DFT results

According to PET-MAD corrected by r²SCAN+U, by classical dynamics, YBi₂O₄Cl (P4/mmm, no. 123) (element: O, temperature: 1200, vacancies: 2) has a log10 of the O tracer diffusion coefficient (or its upper bound) at 1200 K with 2% O vacancies, from MD with a DFT-corrected potential of -6.32 cm²/s, a log₁₀ of the 1200 K O ionic conductivity σ (O vacancy fraction 2%, may be an upper limit) of -0.82 log₁₀ of S/cm and an Arrhenius activation energy of oxygen diffusivity with 2% of oxygen sites unoccupied from MD simulations using a DFT-corrected machine-learning potential of 0.50 eV.
According to PET-MAD corrected by r²SCAN, by classical dynamics, La₂MgO₄ (Cmce, no. 64) (element: O, temperature: 1200, vacancies: 2) has a log10 of the O tracer diffusion coefficient (or its upper bound) at 1200 K with 2% O vacancies, from MD with a DFT-corrected potential of -7.20 cm²/s, a log₁₀ O-ion conductivity (or upper bound) at 1200 K with 2% O vacancies from MD with a DFT-corrected potential of -1.75 S/cm and an Arrhenius activation energy of oxygen diffusivity with 2% of oxygen sites unoccupied from MD simulations using a DFT-corrected machine-learning potential of 0.85 eV.
At the PET-MAD corrected by r²SCAN, by classical dynamics level, Ra₂SnO₄ (I4/mmm, no. 139) (element: O, temperature: 1200, vacancies: 2) shows a log10 of the O tracer diffusion coefficient (or its upper bound) at 1200 K with 2% O vacancies, from MD with a DFT-corrected potential of -7.55 cm²/s, a log₁₀ of the 1200 K O ionic conductivity σ (O vacancy fraction 2%, may be an upper limit) of -2.08 log₁₀ of S/cm and an Arrhenius activation energy of oxygen diffusivity with 2% of oxygen sites unoccupied from MD simulations using a DFT-corrected machine-learning potential of 0.76 eV.
According to PET-MAD corrected by r²SCAN+U, by classical dynamics, Ba₂Bi₂O₅ (Pbam, no. 55) (element: O, temperature: 1200, vacancies: 2) has a log10 of the O tracer diffusion coefficient (or its upper bound) at 1200 K with 2% O vacancies, from MD with a DFT-corrected potential of -6.14 cm²/s and a log₁₀ of the 1200 K O ionic conductivity σ (O vacancy fraction 2%, may be an upper limit) of -0.67 log₁₀ of S/cm.
According to PET-MAD corrected by r²SCAN, by classical dynamics, Pb₄La₂O₇ (C2/m, no. 12) (element: O, temperature: 1200, vacancies: 2) has a log10 of the O tracer diffusion coefficient (or its upper bound) at 1200 K with 2% O vacancies, from MD with a DFT-corrected potential of -6.29 cm²/s and a log₁₀ of the 1200 K O ionic conductivity σ (O vacancy fraction 2%, may be an upper limit) of -0.56 log₁₀ of S/cm.
According to PET-OMat corrected by r²SCAN, by classical dynamics, Tm₃Bi₁₃O₂₄ (P1, no. 1) has a log10 of the O tracer diffusion coefficient (or its upper bound) at 1200 K with 2% O vacancies, from MD with a DFT-corrected potential of -5.38 cm²/s and a log₁₀ of the 1200 K O ionic conductivity σ (O vacancy fraction 2%, may be an upper limit) of -0.05 log₁₀ of S/cm.
According to PET-MAD corrected by r²SCAN+U, by classical dynamics, La₃Bi₅O₁₂ (I2₁3, no. 199) (element: O, temperature: 1200, vacancies: 2) has a log10 of the O tracer diffusion coefficient (or its upper bound) at 1200 K with 2% O vacancies, from MD with a DFT-corrected potential of -5.25 cm²/s, a log₁₀ of the 1200 K O ionic conductivity σ (O vacancy fraction 2%, may be an upper limit) of 0.17 log₁₀ of S/cm and an Arrhenius activation energy of oxygen diffusivity with 2% of oxygen sites unoccupied from MD simulations using a DFT-corrected machine-learning potential of 0.54 eV.
According to PET-OMAD corrected by PBEsol, by classical dynamics, Ba2PbO4 (Pbam) (element: O, temperature: 1200, vacancies: 2) has a log10 of the O tracer diffusion coefficient (or its upper bound) at 1200 K with 2% O vacancies, from MD with a DFT-corrected potential of -6.14 cm²/s, a log₁₀ O-ion conductivity (or upper bound) at 1200 K with 2% O vacancies from MD with a DFT-corrected potential of -0.61 S/cm and an Arrhenius activation energy of oxygen diffusivity with 2% of oxygen sites unoccupied from MD simulations using a DFT-corrected machine-learning potential of 1.03 eV.
At the PET-MAD corrected by r²SCAN+U, by classical dynamics level, BaMgO2 (P3121) (element: O, temperature: 1200, vacancies: 2) (remark: an upper limit) shows a log10 of the O tracer diffusion coefficient (or its upper bound) at 1200 K with 2% O vacancies, from MD with a DFT-corrected potential of -8.00 cm²/s and a log₁₀ of the 1200 K O ionic conductivity σ (O vacancy fraction 2%, may be an upper limit) of -2.67 log₁₀ of S/cm.
According to PET-MAD corrected by r²SCAN, by classical dynamics, Ba₄Bi₃ReO₁₂ (R3c, no. 161) (element: O, temperature: 1200, vacancies: 2) has a log10 of the O tracer diffusion coefficient (or its upper bound) at 1200 K with 2% O vacancies, from MD with a DFT-corrected potential of -5.52 cm²/s, a log₁₀ of the 1200 K O ionic conductivity σ (O vacancy fraction 2%, may be an upper limit) of -0.15 log₁₀ of S/cm and an Arrhenius activation energy of oxygen diffusivity with 2% of oxygen sites unoccupied from MD simulations using a DFT-corrected machine-learning potential of 0.46 eV.
According to PET-MAD corrected by r²SCAN+U, by classical dynamics, La₈Mg₄Ga₂Ge₂O₂₃ (P1, no. 1) (element: O, temperature: 1200, vacancies: 2) has a log10 of the O tracer diffusion coefficient (or its upper bound) at 1200 K with 2% O vacancies, from MD with a DFT-corrected potential of -6.14 cm²/s, a log₁₀ of the 1200 K O ionic conductivity σ (O vacancy fraction 2%, may be an upper limit) of -0.45 log₁₀ of S/cm and an Arrhenius activation energy of oxygen diffusivity with 2% of oxygen sites unoccupied from MD simulations using a DFT-corrected machine-learning potential of 0.63 eV.
At the PET-MAD corrected by r²SCAN, by classical dynamics level, tetragonal scheelite BiVO4 (I41/a) (element: O, temperature: 1200, vacancies: 2) (remark: an upper limit) shows a log10 of the O tracer diffusion coefficient (or its upper bound) at 1200 K with 2% O vacancies, from MD with a DFT-corrected potential of -7.38 cm²/s and a log₁₀ of the 1200 K O ionic conductivity σ (O vacancy fraction 2%, may be an upper limit) of -1.72 log₁₀ of S/cm.
According to PET-OMat corrected by r²SCAN, by classical dynamics, Nd₂MgGeO₆ (P2₁/c, no. 14) (element: O, temperature: 1200, vacancies: 2) has a log10 of the O tracer diffusion coefficient (or its upper bound) at 1200 K with 2% O vacancies, from MD with a DFT-corrected potential of -6.64 cm²/s, a log₁₀ O-ion conductivity (or upper bound) at 1200 K with 2% O vacancies from MD with a DFT-corrected potential of -1.66 S/cm and an Arrhenius activation energy of oxygen diffusivity with 2% of oxygen sites unoccupied from MD simulations using a DFT-corrected machine-learning potential of 0.51 eV.
According to PET-MAD corrected by r²SCAN+U, by classical dynamics, Bi₂Mg₈O₁₁ (P2₁, no. 4) (element: O, temperature: 1200, vacancies: 2) has a log10 of the O tracer diffusion coefficient (or its upper bound) at 1200 K with 2% O vacancies, from MD with a DFT-corrected potential of -5.82 cm²/s, a log₁₀ of the 1200 K O ionic conductivity σ (O vacancy fraction 2%, may be an upper limit) of -0.19 log₁₀ of S/cm and an Arrhenius activation energy of oxygen diffusivity with 2% of oxygen sites unoccupied from MD simulations using a DFT-corrected machine-learning potential of 0.53 eV.
According to PET-OMat corrected by r²SCAN, by classical dynamics, Ba₂CeThO₆ (P2₁/c, no. 14) (element: O, temperature: 1200, vacancies: 2) has a log10 of the O tracer diffusion coefficient (or its upper bound) at 1200 K with 2% O vacancies, from MD with a DFT-corrected potential of -6.31 cm²/s, a log₁₀ of the 1200 K O ionic conductivity σ (O vacancy fraction 2%, may be an upper limit) of -0.83 log₁₀ of S/cm and an Arrhenius activation energy of oxygen diffusivity with 2% of oxygen sites unoccupied from MD simulations using a DFT-corrected machine-learning potential of 0.38 eV.
At the PET-MAD corrected by r²SCAN+U, by classical dynamics level, La2MgGeO6 (R-3) (element: O, temperature: 1200, vacancies: 2) shows a log10 of the O tracer diffusion coefficient (or its upper bound) at 1200 K with 2% O vacancies, from MD with a DFT-corrected potential of -6.32 cm²/s, a log₁₀ of the 1200 K O ionic conductivity σ (O vacancy fraction 2%, may be an upper limit) of -0.79 log₁₀ of S/cm and an Arrhenius activation energy of oxygen diffusivity with 2% of oxygen sites unoccupied from MD simulations using a DFT-corrected machine-learning potential of 0.45 eV.